Computed values

Compound; Symmetry; Case; Functional; Remark; Result
β-Si3N4 (0001) facet functionalized with NH2 at 6.0/nm² and NH at 6.0/nm²; -; "C atom (bonded to H, 2 C and Mg; one of 7 alike) of intact adsorbed MgCp2, coverage 0.67 per nm²"; r²SCAN+rVV10; partly dissociated, with a bond stretched by over 18%; "bond length C-H 1.08 Å; shortest bond length C-C 1.40 Å; longest bond length C-C 1.42 Å; bond length C-Mg 2.48 Å; height above the adsorbate-free surface's top heavy atom 4.1 Å"
aqueous cleavage of the Si-N bond of Si(NH2)3-NH2 (a cluster model of silicon nitride) by H2O2 (keeping its O-O bond); -; 3 further explicit waters, etchant at 1 mol/L, associative path; ωB97M-V/SMD//B3LYP-D4; "this method missed its lab check; ωB97M-V's Si-N barriers are far below those from measured etch rates"; "gas-phase electronic part of the Gibbs energy barrier at 25 °C -29.5 kJ/mol; continuum solvation part of the Gibbs energy barrier at 25 °C 24.1 kJ/mol; zero-point part of the Gibbs energy barrier at 25 °C 7.2 kJ/mol; thermal enthalpy part of the Gibbs energy barrier at 25 °C 0.2 kJ/mol; entropic (-TΔS) part of the Gibbs energy barrier at 25 °C 49.1 kJ/mol"
F-43m SiGe with [B_Si] = 1.5×10²¹ cm⁻³ (6.25% of Si sites); -; ordered alloy, periodic array of neutral dopants, at the undoped r2SCAN lattice, no spin-orbit coupling; HSE06 on r²SCAN geometries; not checked against measurements; "shift of the valence band edge on doping (aligned at the host's cores) 0.165 eV; spectral weight kept by the valence band edge 99 %; share of the valence band edge on B 3.4 %; shift of the conduction band edge on doping (aligned at the host's cores) 0.109 eV; spectral weight kept by the conduction band edge 99 %; share of the conduction band edge on B 1.4 %"
gaseous WF5(SMe); -; name: pentafluoro(methanethiolato)tungsten; PBE0-D3(BJ)//ωB97X-D3(BJ); not checked against measurements; "vertical ionization energy 10.29 eV; adiabatic ionization energy 9.35 eV; vertical electron affinity 2.55 eV; adiabatic electron affinity 3.02 eV; anion vertical detachment energy 3.43 eV"
interstitial H in amorphous In-Zn oxide (In:Zn = 1:2); -; 156-atom sample no. 3; HSE06 (relaxed in HSE06); "a learned potential made the glass; not checked against measurements; the RPA puts such levels lower in energy"; "transition level below conduction band (+1/-1, between each charge's most stable site, counting only the hydride at -1) -1.04 eV; transition level below conduction band (+1/-1, between each charge's most stable site) -0.61 eV"
CH3CCCCH3* → CH3CC* + CH3C* on Al/Ni-terminated NiAl(110); -; -; harmonic transition-state theory on RPBE//rev-vdW-DF2; -; "log10 of the forward rate constant in s⁻¹ (200 °C) -0.2; log10 of the forward rate constant in s⁻¹ (300 °C) 2.2; log10 of the forward rate constant in s⁻¹ (400 °C) 3.9; log10 of the backward rate constant in s⁻¹ (300 °C, per site at unit coverages) 3.9"
gas-phase dissociative electron attachment e⁻ + Ge(vinyl)3 → Ge(vinyl)2⁻ + C2H3; -; -; ωB97M-V//ωB97X-D3(BJ); not checked against measurements; thermochemical threshold energy at 0 K 1.31 eV
monoclinic HfO2; P21/c; interstitial F next to interstitial H, charge +1, C1 symmetry, local vibrational mode: the 3rd highest of 3, a bend or wag of H across its bond to O; r2SCAN meta-GGA; may lie within the host's longitudinal optical band; isotope shift of the harmonic wavenumber (¹⁸O in place of ¹⁶O at an O 0.97 Å from the defect's H) -2.4 cm-1
loss of one F atom from adsorbed SiF4 to the Mo(110) surface, leaving SiF3* and F*; -; -; harmonic transition-state theory on r²SCAN+rVV10//rev-vdW-DF2; "the same calculation in rev-vdW-DF2 missed its lab check on barriers; the saddle is mainly another motion than the bond's breaking"; "log10 of the forward rate constant in s⁻¹ (200 °C) 11.2; log10 of the forward rate constant in s⁻¹ (300 °C) 11.3; log10 of the forward rate constant in s⁻¹ (400 °C) 11.4; log10 of the backward rate constant in s⁻¹ (300 °C, per site at unit coverages) 2.5; log10 of the reaction probability per collision from the gas (300 °C) -0.9"
AlN in the sodium chloride structure with Be occupying 2.08% of the cation positions and O occupying 2.08% of the anion positions; -; stress-free, one quasi-random Al47BeN47O cell; DFT-LDA; the same calculation in r2SCAN+rVV10 missed its lab check; energy relative to the wurtzite phase 199.1 meV per formula unit
α-cristobalite SiO2(101) with 4.9 Q³ silanols/nm²; -; "C atom (in C6H17N2OZr; bonded to 2 H, N and C; one of 2 alike) of the adsorbed product of the step O-Zr(NEtMe)3* + H2O → O-Zr(NEtMe)2(OH)* + HNEtMe (earlier: Zr(NEtMe)4 binds at O-H and loses NEtMe as HNEtMe), coverage 0.61 per nm²"; r²SCAN ΔSCF on r²SCAN+rVV10 geometries; "not checked against measurements; the product may have lower forms"; "core-level C 1s binding-energy shift (relative to C bonded to 2 H, N and C in gaseous Zr(NEtMe)4) -0.15 eV; initial-state part of the C 1s shift (relative to C bonded to 2 H, N and C in gaseous Zr(NEtMe)4) 0.42 eV; final-state (screening) part of the C 1s shift (relative to C bonded to 2 H, N and C in gaseous Zr(NEtMe)4) -0.57 eV"
subsurface hydrogen occupying an interstitial position in Rh(111); -; the most weakly bound atom of an adsorbed layer of 10.6 H atoms/nm² (6 per cell), with the others left on the surface, most stable site up to 2.15 Å deep; RPBE on rescaled rev-vdW-DF2 geometries; the same calculation in rev-vdW-DF2 missed its lab check on pure metals; energy relative to H on the surface 0.62 eV
As in place of one Si atom in the top plane of the Si-terminated C54-TiSi2(111) surface; -; axes a < b < c; rev-vdW-DF2; the clean surface is partly reconstructed; "height of As above the clean surface's top atoms 0.20 Å; displacement of As from the lattice site 0.39 Å; distance from As to the nearest Si 2.55 Å; distance from As to the nearest Ti 2.57 Å; Bader charge of As -0.70 e; largest displacement of a host atom 0.17 Å"
a-InGaZnO4 model prepared by cooling at 3 K/ps; -; "O atom (bonded to 2 In and 2 Zn; 2.58 Å from the defect) at interstitial H (charge -1; as H on metal; nearest metals Zn at 1.6 Å, Zn at 1.9 Å, In at 2.5 Å, Zn at 2.7 Å and In at 2.8 Å)"; r2SCAN meta-GGA; "such values missed their lab check; a learned potential made the glass; usually not the lowest form at this charge; includes a lasting rearrangement of the glass"; "quadrupole coupling C_Q of ¹⁷O -2.16 MHz; field-gradient asymmetry η 0.50"
aqueous cleavage of the B-N bond of B(OH)2-NHBH2 (a cluster model of boron nitride) by F⁻; -; 3 further explicit waters, etchant at 1 mol/L, associative path; DLPNO-CCSD(T)/CBS//B3LYP-D4 plus ωB97M-V/SMD solvation; this method missed its lab check; "Gibbs energy barrier at 25 °C (largest rise from the reactants or any minimum reached first) 119.1 kJ/mol; log10 of the Eyring rate per bond in s⁻¹ (25 °C, 1 mol/L of etchant) -8.1"
reaction Al(CH3CH(CH2)CH3)2(Cp)* → Al(CH3CH(CH2)CH3)2* + (Cp)* on Al-terminated Al3Ti(110); -; -; rev-vdW-DF2; this method missed its lab check; "activation barrier from the adsorbed reactant 0.21 eV; energy of the transition state relative to the gas-phase reactant -0.66 eV"
clean Cu(111); -; butylamine adsorbed, 0.88 nm² cell; transition-state theory on rev-vdW-DF2//r²SCAN+rVV10; this method missed its lab check on desorption; "Arrhenius activation energy of molecular desorption (250 °C) 0.91 eV; log10 of the rate constant of molecular desorption in s⁻¹ (150 °C) 6.6; log10 of the rate constant of molecular desorption in s⁻¹ (250 °C) 8.7; log10 of the rate constant of molecular desorption in s⁻¹ (350 °C) 10.1; log10 of the rate constant of molecular desorption in s⁻¹ (450 °C) 11.1"
amorphous InZnO_x (In/Zn = 1/1); -; "O atom (bonded to 1 In and 3 Zn; 3.68 Å from the defect) at interstitial H (charge +1; as a hydroxyl; nearest metals In at 2.3 Å, Zn at 2.5 Å, In at 2.6 Å, In at 2.6 Å and In at 2.9 Å)"; r2SCAN meta-GGA; "such values missed their lab check; a learned potential made the glass"; "quadrupole coupling C_Q of ¹⁷O 1.51 MHz; field-gradient asymmetry η 0.66"
water-induced Ga–O bond scission in aqueous Ga(OH)F(H2O)-OGa(OH)2(H2O) (a molecular model of Ga2O3); -; 3 further explicit waters, in pure water, hydrolysis; r²SCAN-D4/SMD//B3LYP-D4; "this method missed its lab check; the change with temperature is unreliable; the metal has fewer neighbors than in many solids, so may react far more easily than its film; the metal may hold too few waters; ωB97M-V's barriers on metals are below measured ones; forms with a further bridge, which can be much lower, were left out"; "log10 of the Eyring rate per bond in s⁻¹ (80 °C, in pure water) 8.8; log10 of the Eyring rate per bond in s⁻¹ (160 °C, in pure water) 8.9"
gas-phase reaction HfCl2(OiPr)2 → HfCl(OiPr)2 + Cl; -; -; ωB97M-V//PBE0-D3(BJ); not checked against measurements; "bond dissociation enthalpy at 298 K 520.8 kJ/mol; Gibbs energy of reaction at 298 K and 1 bar 480 kJ/mol; Gibbs energy of reaction at 500 K and 1 bar 451 kJ/mol; Gibbs energy of reaction at 700 K and 1 bar 423 kJ/mol"
a-Al2O3 with a surface OH coverage of 7.2 per nm²; -; "reaction O-H* + HfCl4 → O-HfCl3* + HCl at a full inhibitor layer of aniline (bound by aniline + OH* → C6H6N* + H2O; 4.5 per nm²), 1.11 nm² cell, gas at 10 Pa"; transition-state theory on r²SCAN+rVV10; "not checked against measurements; from a constrained structure, not a true saddle; one patch of a glass that a learned potential made; other bonds change too; the slab has a lower form; with estimated vibrations"; "log10 of the prefactor of the reaction from the adsorbed state in s⁻¹ (250 °C) 12.5; log10 of the rate constant of the reaction from the adsorbed state in s⁻¹ (250 °C) -35.6"
individual N atom on a suspended, defect-free hexagonal bilayer SiO2 membrane; -; where it lands; rev-vdW-DF2 on r²SCAN+rVV10 geometries; -; net spin moment 3 μB
TiN(111) with a complete O monolayer at the would-be N positions and 1/3 ML of H bound to O; -; "C atom (in C4H12N, which has no bond to the surface; bonded to 2 H, N and C) of reacted BuNH2 (turned into C4H12N (with H from the slab, with no bond to the surface)), coverage 1.08 per nm²"; r²SCAN on r²SCAN+rVV10 geometries; "an idealized termination; other products may be lower; a charge-transfer final state, so the main line may lie higher"; "Bader charge of C (with the core hole, counting its charge) -0.81 e; adsorbate's gain of Bader electrons with the core hole (which overstates the charge transfer) 0.72"
H at an interstitial site in amorphous Ga-Zn oxide (Ga:Zn = 5:1 at. ratio); -; 174-atom sample no. 8, Fermi level at the conduction band minimum, against ½H2; HSE06 (relaxed in HSE06); "a learned potential made the glass; the activation energy is too high, to judge by measurements"; lowest formation energy plus long-range migration barrier (charge +1) 1.25 eV
neutral Ge atom interacting with a neutral Sr atom in vacuum; -; lowest electronic state found, relative to the separate atoms; scalar-relativistic ωB97M-V; not checked against measurements; "interaction energy (2.2 Å apart) 1.436 eV; interaction energy (2.4 Å apart) 0.091 eV; interaction energy (2.6 Å apart) -0.729 eV"
native copper oxide modeled as Cu2O(100) with 5.6 bridging OH nm⁻²; -; "reaction [C2H3O2]* + Ru(tmm)(CO)3 → [C2H3O2]Ru(tmm)(CO)2* + CO (Ru(tmm)(CO)3 = tricarbonyl(trimethylenemethane)ruthenium) at a full inhibitor layer of acetic acid (bound by AcOH + OH* → C2H3O2* + H2O; 5.6 per nm²), 1.43 nm² cell"; optB88-vdW//r²SCAN+rVV10; not checked against measurements; reaction energy (from the separated reactants to the adsorbed products) 0.63 eV
orthorhombic molybdenum mononitride (MoN); Pnma; vacancy-assisted titanium migration, on Mo's site, paired with a vacancy of Mo, axes b < c < a; optB86b-vdW on r²SCAN geometries; "not checked against measurements; the perfect host can distort, which makes this less sure; activation energies built on it missed their lab check"; "migration barrier (within the (100) plane) 2.96 eV; upper bound on the migration barrier (in all three dimensions) 3.28 eV; top of the highest hop in which the guest moves (above the lowest guest-vacancy pair) 2.52 eV"
3-layer WS2 with AbA BcB CaC stacking; -; sites lettered from the bottom, anions in capitals; rev-vdW-DF2 with spin-orbit coupling; not checked against measurements; "mean electrostatic potential at layer 2's atoms minus layer 1's (from the bottom) -51.9 mV; mean electrostatic potential at layer 3's atoms minus layer 2's (from the bottom) -68.4 mV"
product complex of the gas-phase reaction Hf(CH3O)3Cp + HOSiH2OSiH2OH → Hf(OSiH2OSiH2OH)(CH3O)3 + CpH; -; "singlet; path: direct proton transfer from the second OH; second reactant: a molecular model of a pair of neighbouring silanols; surface modeled: silica"; PBE0-D3(BJ)//ωB97X-D3(BJ); not checked against measurements; enthalpy at 298 K relative to the separated reactants -77.2 kJ/mol
arsenic-doped germanium (Fd-3m) with a substitutional dopant concentration of 3.4×10²⁰ cm⁻³ (0.781 at.%); -; periodic array of neutral dopants, at the undoped r2SCAN lattice, no spin-orbit coupling, conduction band edge taken at L; r2SCAN meta-GGA; "the same calculation in HSE06 missed its lab check; the sampled k-points may miss some valleys"; "rise of the absorption edge (undoped host with as many electrons in jellium) 0.370 eV; optical effective mass (undoped host with as many electrons in jellium) 0.145 m_e; unscreened plasma energy (undoped host with as many electrons in jellium) 1.80 eV"
the gas-phase dissociative electron attachment e⁻ + NbF4(NCO) → NbF3(NCO) + F⁻; -; -; B2GP-PLYP-D3(BJ)//ωB97X-D3(BJ); not checked against measurements; thermochemical threshold energy at 0 K 1.86 eV
protonolysis reaction MoF6 + HN(CH3)2 → Mo(N(CH3)2)F5 + HF in the gas phase; -; -; CCSD(T)//ωB97X-D3(BJ); the same calculation in ωB97M-V missed its lab check on transition metals' reaction enthalpies; reaction enthalpy at 298 K -42.8 kJ/mol